Computed values

With r2SCAN with HSE06 band edges, we obtain for a Cuᵢ center in LiNbO3-type LiO₃Ta (remark: a lower state may be missing; the guest may have taken a host atom's site; such peaks were too low in GaN) an emission peak if radiative (hole capture at charge +1) of 1.72 eV.
Calculations on vanadium on the Al site in B3 AlP with r2SCAN with HSE06 band edges (remark: such peaks were too low in GaN; this method missed its lab check on levels) yield an emission peak if radiative (electron capture at charge +1) of 1.65 eV.
Calculations on Cu on Nb's site in ferroelectric LiNbO3 (R3c) with r2SCAN with HSE06 band edges (remark: such peaks were too low in GaN; this method missed its lab check on levels) yield an emission peak if radiative (hole capture at charge -3) of 1.94 eV.
With r2SCAN with HSE06 band edges, we obtain for Fe on Zr's site in ZrO2 (P42/nmc) (remark: such peaks were too low in GaN; this method missed its lab check on levels) an emission peak if radiative (hole capture at charge -2) of 2.92 eV.
Calculations on Mo on Al's site in rhombohedral LaAlO3 (R-3c) with r2SCAN with HSE06 band edges (remark: such peaks were too low in GaN) yield an emission peak if radiative (hole capture at charge +1) of 1.90 eV.
With r2SCAN with HSE06 band edges, we obtain for Bi on Mg's site in rutile MgF2 (P42/mnm) (remark: such peaks were too low in GaN) an emission peak if radiative (hole capture at charge 0) of 4.96 eV.
Calculations on a B_Ga center in ordered Ga₀.₁₂₅Al₀.₈₇₅N (Cm) (alloy with ordered site occupancies) with r2SCAN with HSE06 band edges + a polaron self-interaction correction (remark: such peaks were too low in GaN) yield an emission peak if radiative (electron capture at charge +1) of 3.13 eV.
Calculations on a Re_Cd center in wurtzite CdS (P6₃mc) with r2SCAN+rVV10 with HSE06 band edges (remark: such peaks were too low in GaN) yield an emission peak if radiative (electron capture at charge +2) of 1.01 eV.